Q: What does LAK on r2SCAN geometries give for a Zn atom (bonded to 5 O; 2.42 Å from the defect) at interstitial H (charge -1; as a hydroxyl; nearest metals Zn at 2.2 Å, Zn at 2.4 Å, Zn at 2.4 Å, Ga at 2.6 Å and In at 2.9 Å) in amorphous In-Ga-Zn-O (In:Ga:Zn = 1:1:4) (remark: such values missed their lab check; a learned potential made the glass; it may ionize in a larger cell; metals trap two of the electrons, and in HSE06 such forms are almost never as stable as charge +1; the sign means little, as η is near 1)?
A: The nuclear quadrupole coupling constant C_Q of ⁶⁷Zn is 15.2 MHz.